Calculations on GeSiO4 (P321, trigonal) (+1% (0001) biaxial strain) with PBEsol yield an electron band mass of 0.58 m₀.
Calculations on germanium selenide (F-43m, cubic) with rev-vdW-DF2 yield a crystallographic density Dx of 4.029 g/cm³, an average nearest-neighbor distance of 2.728 Å, an a-axis lattice constant of 6.299 Å and a smallest separation between any germanium atom and another atom of 2.728 Å. As measured, GeSe (orthorhombic, Pnma) has a density of 5.52 g/cm³.
Calculations on Cd3SeTe2 (P3m1, trigonal) with PET-MAD-S 1.6 (machine-learned potential) (remark: without LO-TO splitting) yield a highest Γ-point phonon frequency of 175 1/cm.
Calculations on Ge2BiAsTe5 (P3m1, trigonal) (P3m1 ordering, 40% unlike pairs) with rev-vdW-DF2 yield an atomic volume of 29.4 Å³ per atom.